Computed values

Task: estimate the r2SCAN result for Ni₃Ta₄ [P6/mmm].
Answer: crystallographic density D_x 14.66 g/cm³, energy relative to competing phases 62 meV/atom, cohesive energy 6.75 eV atom⁻¹ and DOS at the Fermi level 0.90 per eV per atom

Task: estimate the r2SCAN result for In₄Bi₂O₉ [Pbam].
Answer: crystallographic density D_x 7.29 g/cm³, energy relative to competing phases 68 meV/atom and cohesive energy 4.24 eV atom⁻¹

Q: What does rev-vdW-DF2 give for Ga₂HgSe₂ [R3̄m]?
A: The crystallographic density D_x is 6.03 g/cm³ and the energy relative to competing phases is 25 meV/atom.

Q: What does r2SCAN+rVV10 give for SnSc₃O [Pm3̄m]?
A: The crystallographic density D_x is 5.19 g/cm³, the energy relative to competing phases is 66 meV/atom, the cohesive energy is 5.45 eV atom⁻¹ and the DOS at the Fermi level is 1.01 per eV per atom.

Task: estimate the r2SCAN result for CdTi2O5 [Cmcm].
Answer: crystallographic density D_x 4.81 g/cm³, energy relative to competing phases 50 meV/atom and cohesive energy 5.87 eV atom⁻¹

Task: estimate the rev-vdW-DF2 result for CuSr [P6₃/mmc].
Answer: crystallographic density D_x 4.11 g/cm³, energy relative to competing phases -23 meV/atom and DOS at the Fermi level 0.54 per eV per atom

Task: estimate the r2SCAN result for ZnAuZr₂ [Pmmn].
Answer: crystallographic density D_x 9.58 g/cm³, cohesive energy 4.47 eV atom⁻¹ and DOS at the Fermi level 0.572 per eV per atom

Q: What does r2SCAN give for PbIn2S4 [C2/m]?
A: The crystallographic density D_x is 5.34 g/cm³, the energy relative to competing phases is 25 meV/atom and the cohesive energy is 3.50 eV atom⁻¹.
Experiment gives PbIn2S4 (monoclinic) a density of 5.23 g/cm³ (calculated from X-ray cell).

Q: What does r2SCAN give for lanthanum yttriate (LaYO₃) [Ibca]?
A: The crystallographic density D_x is 5.50 g/cm³, the energy relative to competing phases is 31 meV/atom and the cohesive energy is 7.06 eV atom⁻¹.

Q: What does r2SCAN+rVV10 give for CdMg₄S₅ [P3m1]?
A: The crystallographic density D_x is 2.67 g/cm³, the energy relative to competing phases is 43 meV/atom and the cohesive energy is 3.87 eV atom⁻¹.

Task: estimate the r2SCAN result for rock-salt BaO [Fm-3m].
Answer: crystallographic density D_x 5.98 g/cm³, energy relative to competing phases -511 meV/atom and cohesive energy 5.20 eV atom⁻¹
In the lab, BaO (Fm-3m) shows a density of 6.09 g/cm³ (halite, calculated from molar volume) and a cohesive energy of 5.09 eV per atom.

Q: What does r2SCAN give for Al₃FeTa₂ [Pbcm]?
A: The crystallographic density D_x is 9.30 g/cm³, the cohesive energy is 5.61 eV atom⁻¹ and the DOS at the Fermi level is 0.394 per eV per atom.

Task: estimate the r2SCAN result for Sr₈Ba₂₃RbO₃₂ [P4/mmm].
Answer: crystallographic density D_x 5.69 g/cm³, energy relative to competing phases 46 meV/atom, cohesive energy 5.10 eV atom⁻¹ and DOS at the Fermi level 0.24 per eV per atom

Task: estimate the LDA result for zinc-blende gallium(III) antimonide [F4̄3m].
Answer: crystallographic density D_x 5.75 g/cm³ and energy relative to competing phases -127 meV/atom
As measured, it has a density of 5.6137 g/cm³ (single crystal, 298 K).

Task: estimate the r2SCAN result for PdSr₂O₃ [Immm].
Answer: crystallographic density D_x 6.05 g/cm³, energy relative to competing phases -39 meV/atom and cohesive energy 4.97 eV atom⁻¹
In experiments on PdSr2O3 (Immm), the density is 6.06 g/cm³ (X-ray density, X-ray powder diffraction).

Task: estimate the r2SCAN+D4 result for IrPrI [P3̄m1].
Answer: crystallographic density D_x 8.06 g/cm³, energy relative to competing phases -26 meV/atom and DOS at the Fermi level 0.29 per eV per atom

Task: estimate the r2SCAN result for Al₄Co₅Fe [P4/mmm].
Answer: crystallographic density D_x 6.70 g/cm³, energy relative to competing phases 16 meV/atom, cohesive energy 4.72 eV atom⁻¹ and DOS at the Fermi level 0.22 per eV per atom

Q: What does r2SCAN give for AuRe₈Ce₈Ca₇H₄₈ [R3m]?
A: The crystallographic density D_x is 6.63 g/cm³, the energy relative to competing phases is 7 meV/atom and the cohesive energy is 3.65 eV atom⁻¹.

Task: estimate the r2SCANh result for Ga₇ScLa₂₄O₄₈ [Cm].
Answer: crystallographic density D_x 6.09 g/cm³ and energy relative to competing phases 9 meV/atom

Q: What does PBEsol give for UY₅N₆ [C2/m]?
A: The crystallographic density D_x is 7.52 g/cm³, the energy relative to competing phases is -16 meV/atom and the DOS at the Fermi level is 0.46 per eV per atom.

Task: estimate the r2SCAN result for Mn4Fe2Ga3 [P-3m1].
Answer: crystallographic density D_x 7.33 g/cm³, energy relative to competing phases 50 meV/atom, cohesive energy 3.54 eV atom⁻¹ and DOS at the Fermi level 0.56 per eV per atom

Q: What does r2SCAN give for Ag₃Sr₂ [Cmcm]?
A: The crystallographic density D_x is 5.74 g/cm³, the energy relative to competing phases is 17 meV/atom, the cohesive energy is 2.71 eV atom⁻¹ and the DOS at the Fermi level is 0.46 per eV per atom.

Q: What does r2SCAN+rVV10 give for PtSbI [P4₂/mmc]?
A: The crystallographic density D_x is 8.31 g/cm³, the energy relative to competing phases is -7 meV/atom, the cohesive energy is 3.83 eV atom⁻¹ and the DOS at the Fermi level is 0.20 per eV per atom.

Q: What does r2SCAN give for CaIrCu [Imma]?
A: The crystallographic density D_x is 9.61 g/cm³, the energy relative to competing phases is -11 meV/atom, the cohesive energy is 4.73 eV atom⁻¹ and the DOS at the Fermi level is 0.57 per eV per atom.